{"compound": "Zn5Cu4Ag (101) surface", "space_group": "P4/mmm, tetragonal", "system": "thickness t = 11.2 Å", "method": "vdW-DF3-opt1", "remark": "doubtful: it includes the strain energy of another functional's geometry", "surface energy per unit area [J/m^2]": 1.52}
{"compound": "Cu2STe (110) surface", "space_group": "I-42d, tetragonal", "system": "thickness t = 5.8 Å", "method": "PBEsol", "surface energy per unit area [J/m^2]": 0.45}